crystal & space group & theory & shear modulus (VRH average) [GPa] & modulus of elasticity (Hill average) [GPa] \\
\hline
orthorhombic ScTaGe₄ & F222 & MACE-MPA-0 (machine-learned potential) & 82.01 & 205.7 \\